Computed values

Sc2ZrMoO8 (Cmmm); r2SCAN; electron effective mass along [001] 0.92 m_e; electron m* (∥ b) 1.4 m_e; effective mass of electrons along the crystallographic a axis 48 m_e
orthorhombic intermetallic Ca3Ga3Al2 (Cmcm); r2SCAN; aluminum electric field gradient (V_zz) 0.85 ×10²¹ V/m²; (V_xx − V_yy)/V_zz at the Al site 0.90; magnitude of the Al quadrupole coupling constant 3.01 MHz; maximum aluminum nuclear quadrupole resonance (NQR) frequency 0.809 MHz
trigonal lanthanum gold antimonide LaAuSb (P3m1); r2SCAN+rVV10; average QTAIM charge of La 1.61 e; average QTAIM charge of Au -1.13 e; average QTAIM charge of Sb -0.47 e
monoclinic NdWO4Cl (C2/m); r2SCAN (remark: 4f levels left out); energy above the ground-state hull 0.0 meV atom⁻¹; calculated density 5.37 g/cm^3; energy of formation including the spin-orbit interaction -2.802 eV per atom